DFT-PBEsol predicts that hexagonal Ta$_4$NbVN$_6$ in P$\bar{6}$ (pressurized to 5 GPa) has a near-Fermi-level density of states (DOS, window half-width ≈ 0.4 eV) of 0.187 states/eV per atom.

TPSS predicts that hexagonal Ti$_3$MoS$_8$ in P$\bar{6}$m2 (remark: doubtful) has a near-Fermi-level density of states (DOS, window half-width ≈ 0.4 eV) of 0.261 states/eV per atom.

DFT (LDA) predicts that trigonal Ga$_2$PCl in P3m1 has a near-Fermi-level density of states (DOS, window half-width ≈ 0.4 eV) of 0.160 states/eV per atom.

DFT-PBE gives monoclinic TiTaSi$_4$ in C2/m ((001) biaxial strain, ε = -0.5%) a near-Fermi-level density of states (DOS, window half-width ≈ 0.4 eV) of 0.403 states/eV per atom.